Calculated properties

We ran PBE on IrPtSi2(010) in P21/m (8.9 Å thick) and found that its near-Fermi-level density of states (DOS, window half-width ≈ 0.2 eV) is 0.429 states/eV per atom.
We ran PBEsol on ZrPtGe2(100) in Pmn21 (4.1 Å thick) and found that its near-Fermi-level density of states (DOS, window half-width ≈ 0.2 eV) is 0.541 states/eV per atom.
We ran PBEsol on a (001) surface slab of FeB (thickness: approx. 8 Å) and found that its near-Fermi-level density of states (DOS, window half-width ≈ 0.2 eV) is 0.668 states/eV per atom, its degree of spin polarisation around EF is -45.18 % and its largest local magnetic moment (spin contribution) is 1.793 μB.
We ran r2SCAN on CeS(110) in Fm-3m (4.0 Å thick) (remark: doubtful) and found that its near-Fermi-level density of states (DOS, window half-width ≈ 0.2 eV) is 4.010 states/eV per atom.
We ran PBEsol on ZrMoP2 in Imm2 and found that its near-Fermi-level density of states (DOS, window half-width ≈ 0.2 eV) is 0.283 states/eV per atom and its ⟨vF⟩ is 2.679 10⁵ m/s.
When Au3CuSn4 in C2/m is calculated with PBE, the near-Fermi-level density of states (DOS, window half-width ≈ 0.2 eV) is 0.326 states/eV per atom.
When Na3In(100) in I4/mmm (9.7 Å thick) is calculated with LDA (remark: doubtful), the near-Fermi-level density of states (DOS, window half-width ≈ 0.2 eV) is 0.574 states/eV per atom.
When a (311) surface slab of Sr (thickness: approx. 8 Å) is calculated with LDA, the near-Fermi-level density of states (DOS, window half-width ≈ 0.2 eV) is 1.438 states/eV per atom.